First-principles data

When SiF adsorbed on Co/Si-terminated CoSi(100) (1.17 nm² cell) is calculated with optB88-vdW//rev-vdW-DF2 (remark: not checked against measurements; lies above a mixture of thinner and denser layers in rev-vdW-DF2), the average formation energy ΔE$_{form}$ per adsorbed species at 13.7 adsorbates/nm², with gaseous HF, SiH$_{4}$ and H$_{2}$ as references is -1.32 eV.

We ran RPBE//rev-vdW-DF2 on an adlayer of TiCp on Al-terminated Al3Ti(110) (1.4 nm² cell) (remark: not checked against measurements) and found that its mean reaction energy per adsorbate for forming the adlayer from Ti(s), CH$_{4}$(g) and H$_{2}$(g), at 0.7 nm⁻² is 4.99 eV, its mean reaction energy per adsorbate for forming the adlayer from Ti(s), CH$_{4}$(g) and H$_{2}$(g), at 2.1 nm⁻² is 5.23 eV, its mean reaction energy per adsorbate for forming the adlayer from Ti(s), CH$_{4}$(g) and H$_{2}$(g), at 2.9 nm⁻² is 5.34 eV and its mean reaction energy per adsorbate for forming the adlayer from Ti(s), CH$_{4}$(g) and H$_{2}$(g), at 3.6 nm⁻² is 5.66 eV.